1. orthorhombic Li₂SO₄ (No. 63), O-site N (2-fold site), substituted fraction x = 1/24: HISS calculated widest gap in the density of states around EF 4.626 eV, calculated HOMO-LUMO energy gap ΔEHL 4.018 eV, cell spin magnetic moment 1 μ_B, largest single-site spin moment (m_max) 0.558 μ_B